Simulation summary

Calculations on zincblende cuprous bromide with PBEsol yield a computed energy gap of 0.4 eV. Measurements on it find a band gap of 3.08 eV (γ, cubic, direct, at low temperature).
Calculations on Rb2K2ZnP2 (R-3m) (+2.4% uniaxial strain along [1-100]) with TASK yield a computed Eg^dir of 2.956 eV.
With r2SCAN, we obtain for Al5Ir3Pt2 (#123) (in the unit cell of Pt2Ni3Al5) a density of electronic states g(E) within roughly 0.2 eV on either side of the Fermi level of 0.360 states/eV per atom.
Calculations on AgCNS (C2/c) (+3% uniaxial strain along [100]) with HSE06 yield a computed Eg^dir of 3.831 eV.